Within r2SCAN with HSE06 band edges, a holmium dopant on a barium site in Ba3SiO5 [#140] (site 8h at 0.18 0.68 0, in the growth that favours it most) (remark: further charges may be stable) is found to have a formation energy (EF = Eg/2) of 0.46 eV.